When adsorbed B* on the (100) facet of Cu (copper) (Fm-3m) (unreconstructed stepped (9 -1 1) slab, [011]-oriented steps, terraces 11.4 Å wide, one B adatom every 7.6 Å along the step, bound to 2 step-base, 2 terrace and 1 step-edge Cu atoms) is calculated with DFT-PBEsol, the height relative to the unrelaxed step edge is -1.01 angstrom, the signed horizontal distance from the ideal, unrelaxed step edge (downhill positive) is 2.39 angstrom and the closest B-Cu contact is 1.96 angstrom.